{"formula": "ZnSnBiSb", "sg": "R3m", "xc": "r2SCAN+rVV10", "shear modulus [GPa]": 18, "Young's modulus [GPa]": 48}
{"formula": "Bi2CaO6", "sg": "I4/m", "xc": "DFT (r2SCAN)", "shear modulus [GPa]": 16, "Young's modulus [GPa]": 46}
{"formula": "spinel Rh2CoO4", "xc": "r2SCAN+U", "shear modulus [GPa]": 61, "Young's modulus [GPa]": 167}
{"formula": "CuLu2CsTeSe3", "sg": "Cmcm", "xc": "r2SCAN+rVV10", "shear modulus [GPa]": 30, "Young's modulus [GPa]": 74}
{"formula": "CuBS2", "sg": "Pna21", "xc": "DFT (r2SCAN)", "shear modulus [GPa]": 71, "Young's modulus [GPa]": 178}
{"formula": "Ni4SrSb2", "sg": "I4/mcm", "xc": "DFT (r2SCAN)", "shear modulus [GPa]": 38, "Young's modulus [GPa]": 103}
{"formula": "Ru5Si", "sg": "P-62m", "xc": "DFT (r2SCAN)", "shear modulus [GPa]": 102, "Young's modulus [GPa]": 276}
{"formula": "Cu9O10", "sg": "P-1", "xc": "r2SCAN+U+rVV10", "shear modulus [GPa]": 42, "Young's modulus [GPa]": 113}
{"formula": "Ti9Pt7N2", "sg": "Pm-3m", "xc": "DFT (PBEsol)", "shear modulus [GPa]": 73, "Young's modulus [GPa]": 197}
{"formula": "NiAu2Tl3In3", "sg": "P-62m", "xc": "DFT (PBEsol)", "shear modulus [GPa]": 12, "Young's modulus [GPa]": 35}
{"formula": "LiSbTeO6", "sg": "P-31c", "xc": "DFT (r2SCAN)", "shear modulus [GPa]": 34, "Young's modulus [GPa]": 87}
{"formula": "CdPtCs2", "sg": "P-3m1", "xc": "DFT (PBEsol)", "shear modulus [GPa]": 7, "Young's modulus [GPa]": 19}